Simulation summary

- ZnPt$_{2}$Sc (I$\bar{4}$m2): DFT-PBEsol average DOS within approximately ±0.4 eV of the Fermi level 0.333 states/eV per atom
- ZrMgN$_{2}$ (I4$_{1}$/amd), (110) facet, thickness t = 11.0 Å: DFT-PBEsol E$_{vac}$ − E$_{VBM}$ 3.9 eV